DFT results

crystal  symmetry  system  theory  remark  result
hexagonal Al$_2$CaNi$_3$  P6/mmm, #191  P = 8 GPa  vdW-DF3-opt1  -  volume 14 Å³ per atom
rhombohedral Pb$_2$SeSn$_2$Te$_3$  R3m, #160  (0001) plane strained biaxially by +1%  DFT-HSE06  doubtful: the cells may differ in a second way, such as a distortion that only some of them made, so their differences needn't come from the stated change  computed band gap 0.5 eV
tetragonal CuMo$_2$Ti$_3$  P4/mmm, #123  -  PET-OMat-S (machine-learned potential)  -  volume 16 Å³ per atom
rhombohedral ordered Mg$_{0.75}$Cd$_{0.25}$O  R$\bar{3}$m, #166  -  DFT-PBEsol  -  volume 10 Å³ per atom